Simulation summary

| compound | case | method | remark | BE(Cu 2p3/2) relative to the Fermi edge with single-line experimental calibration [eV] | Cu 2p3/2 BE shift from the substrate signal [eV] |
|---|---|---|---|---|---|
| adsorbate-free Cu (100) facet | surface Cu atom (bonded to 8 Cu, and to C of the adsorbate; 0.1 Å above the adsorbate-free surface's top heavy atom; one of 2 alike) beside intact adsorbed aniline, coverage = 0.99/nm2 | PBEsol ΔSCF on r2SCAN+rVV10 geometries | its lab check passed, but had no case like this | 932.63 | -0.18 |